Calculated properties

formula  symmetry  system  functional  remark  result
HfSiO4  No. 141  manganese-on-hafnium substitution, charge 0, spin 3/2, about C2v symmetry, nucleus: Hf with 8 O at 2.09 to 2.27 Å, 3.47 Å from the atom with the most spin, mean of 2 alike  DD-PBE0 on HSE06 geometries  -  spin-up minus spin-down electron count in the atom's Voronoi cell 0.001 electrons
4H-SiC  -  complex of a chlorine-on-carbon substitution and an arsenic-on-silicon substitution, 4H polytype, charge +1, spin 1/2, on the hexagonal site of C and the hexagonal site of Si, about Cs symmetry, nucleus: Si with 4 C at 1.89 to 1.90 Å, 2.65 Å from the atom with the most spin  DD-PBE0 on HSE06 geometries  -  spin-up minus spin-down electron count in the atom's Voronoi cell 0.052 electrons
diamond cubic Si  No. 227  complex of indium at a substitutional site and carbon at a substitutional site, charge 0, spin 1/2, about Cs symmetry, nucleus: Si with 4 Si at 2.36 Å, 3.78 Å from the atom with the most spin, mean of 2 alike, the higher in isotropic coupling's size of 2 such  PBEsol on HSE06 geometries  the cell is far too small for this state  spin-up minus spin-down electron count in the atom's Voronoi cell 0.018 electrons
diamond-cubic Ge  Fd-3m  Co on Ge's site, at the measured lattice, charge 0, spin 1/2, about C3v symmetry, nucleus: Ge with 4 Ge at 2.45 Å, 6.18 Å from the atom with the most spin, mean of 3 alike  r2SCAN on HSE06 geometries  may be spin-contaminated  spin-up minus spin-down electron count in the atom's Voronoi cell 0.000 electrons
monoclinic HfO2  -  complex of a tantalum-on-hafnium substitution and a magnesium-on-hafnium substitution, charge 0, spin 1/2, about C1 symmetry, nucleus: Hf with 7 O at 2.04 to 2.23 Å, 2.23 Å from the atom with the most spin  PBEsol on HSE06 geometries  this charge is never the stable one  spin-up minus spin-down electron count in the atom's Voronoi cell -0.010 electrons
rutile SnO2  P42/mnm  Zn on Sn's site, charge +2, spin 2, about C2v symmetry, nucleus: Sn with 6 O at 2.02 to 2.19 Å, 3.72 Å from the atom with the most spin, mean of 4 alike  DFT-HSE06  a lower, rearranged state exists  spin-up minus spin-down electron count in the atom's Voronoi cell -0.007 electrons; s contribution to the site's PAW-sphere spin magnetisation -0.003 electrons; N_p↑ − N_p↓ in the atom's PAW sphere -0.006 electrons; d contribution to the site's PAW-sphere spin magnetisation -0.003 electrons; f component of the site's PAW-sphere spin magnetisation 0.001 electrons
HfZrO4  Pc  W on Hf's site next to a vacancy of O, polar orthorhombic phase, Hf and Zr in alternate (001) planes, charge +1, spin 1/2, on the O site with 2 Hf and 2 Zr at a mean 2.19 Å, about C1 symmetry, nucleus: W with 6 O at 1.94 to 2.16 Å, part of the defect and with the most spin  DFT-HSE06  -  spin-up minus spin-down electron count in the atom's Voronoi cell 0.838 electrons; s contribution to the site's PAW-sphere spin magnetisation 0.052 electrons; N_p↑ − N_p↓ in the atom's PAW sphere 0.003 electrons; d contribution to the site's PAW-sphere spin magnetisation 0.778 electrons
zinc-blende Si0.5Ge0.5  -  nickel-on-silicon substitution, an ordered alloy, charge -2, spin 1, about C3v symmetry, nucleus: Si with 4 Ge at 2.37 to 2.41 Å, 3.84 Å from the atom with the most spin, mean of 3 alike  DFT-HSE06  -  spin-up minus spin-down electron count in the atom's Voronoi cell 0.015 electrons; s contribution to the site's PAW-sphere spin magnetisation 0.002 electrons; N_p↑ − N_p↓ in the atom's PAW sphere 0.007 electrons